Calculated properties

When the reaction Si-N + H2 → Si-H + H-N of one molecule with one Si-N bond in hydrogenated amorphous silicon carbonitride (SiCN:H) with 21% H (modelled as Si46N32C26H28) (at the bond with the lowest transition state found) is calculated with PBE0-D3(BJ) on r²SCAN+rVV10 geometries (remark: barely checked against measurements; the glass is a bond-switching model; this glass's gap and easiest reactions may be those of defects; probably about 0.2 eV too low, to judge by coupled cluster on molecules), the activation barrier (from the molecule's lowest state beside the bond) is 0.69 eV. We ran rev-vdW-DF2//r²SCAN+rVV10 on the etch step (*O)3SiF + H2O(g) → (*O)2SiF(OH) + *OH (H2O breaking the Si-O back bond; once the site has reacted with 1 HF) on bare α-quartz SiO2(0001), closed by siloxane bridges (1.44 nm² cell) (remark: r2SCAN+rVV10 missed its lab check on barriers) and found that its activation barrier (from the adsorbed state) is 1.19 eV, its transition-state energy (relative to the separated reactants) is 0.94 eV, its reverse barrier is 0.86 eV and its overall barrier (largest rise from any state to a later one) is 1.19 eV. When the reaction O-SiH3* + H2O → O-SiH2(OH)* + H2 (co-reactant's ligand exchange; following O-H* + SiH3(NiPr2) → O-SiH3* + HNiPr2; the grafted Si is bonded to one O of the surface) on hydroxylated α-Al2O3(0001) (15.3 bridging OH nm⁻²) (1.37 nm² supercell) is calculated with RPBE//r²SCAN+rVV10 (remark: r2SCAN+rVV10 missed its lab check on barriers), the activation barrier (from the adsorbed state) is 1.74 eV, the transition-state energy (relative to the separated reactants) is 1.49 eV and the reverse barrier (from the adsorbed products) is 2.32 eV. When the reaction Si2H6(g) + Cl* → SiH3* + SiH3Cl(g) (exchange with a surface group; the two bonds swap partners) at a surface Sn atom next to Ge on chlorine-covered germanium (001) 2×1 surface (2.56 nm² surface cell) is calculated with ωB97M-V//r²SCAN+rVV10 (remark: not checked against measurements), the activation barrier (from the adsorbed state) is 2.22 eV, the transition-state energy (relative to the separated reactants) is 1.76 eV, the reverse barrier (from the adsorbed products) is 2.82 eV and the overall barrier (largest rise from any state to a later one, desorption included) is 2.22 eV. When the reaction Si(SiH3)4(g) + H* → Si(SiH3)3* + SiH4(g) (exchange with a surface group; the two bonds swap partners) at a surface Si atom on Si(111)-H surface (1.15 nm² surface cell) is calculated with HSE06-D3(BJ)//r²SCAN+rVV10 (remark: not checked against measurements), the activation barrier (from the adsorbed state) is 2.52 eV, the transition-state energy (relative to the separated reactants) is 1.98 eV, the reverse barrier (from the adsorbed products) is 2.84 eV and the overall barrier (largest rise from any state to a later one, desorption included) is 2.52 eV. When the reaction N2H4(g) → N2H3* + H* (dissociative adsorption; N2H3 goes to the Al atom and H to the N atom) at two top atoms that face each other across a trough (bare Al and bare N) on pristine AlN(10-10) (1.23 nm² supercell) is calculated with rev-vdW-DF2//r²SCAN+rVV10 (remark: r2SCAN+rVV10 missed its lab check on barriers), the activation barrier (from the adsorbed state) is 0.06 eV, the transition-state energy (relative to the separated reactants) is -2.56 eV and the reverse barrier is 0.61 eV. When the reaction Cl* + H* → HCl(g) (recombinative desorption) at neighbouring atoms of two dimers in one row (Ge-Cl and Si-H) on otherwise H-covered Ge(001) with a (2×1) reconstruction (2.56 nm² surface cell) is calculated with HSE06-D3(BJ)//r²SCAN+rVV10 with a ωB97M-V cluster correction (remark: r2SCAN+rVV10 missed its lab check on barriers; no saddle was found), the activation barrier is 2.79 eV. When the reaction O-H* + Ta(NMe2)5 → O-Ta(NMe2)4* + HNMe2 (first ligand exchange) on hydroxylated monoclinic ZrO2(-111) surface bearing 4.5 bridging OH per nm² (1.33 nm² supercell) is calculated with r²SCAN+rVV10 (remark: this method missed its lab check on barriers), the activation barrier (from the adsorbed state) is 0.19 eV, the transition-state energy (relative to the separated reactants) is -1.33 eV and the reverse barrier (from the adsorbed products) is 1.08 eV.